Calculated properties

unmodified anatase TiO$_{2}$(001), etch step CHF3(g) → CF2 (near the surface, with no covalent bond to it) + F (on 1 Ti) + H (on 1 O) (CHF3 breaking its C-F bond), 1.28 nm² cell by ωB97M-V//r2SCAN+rVV10 (remark: not checked against measurements; a higher saddle may lie on the way; the saddle covers only a later part of the step) -> activation barrier (from the adsorbed state) 0.80 eV, transition-state energy (relative to the separated reactants) 0.18 eV, overall barrier (largest rise from any state to a later one) 0.80 eV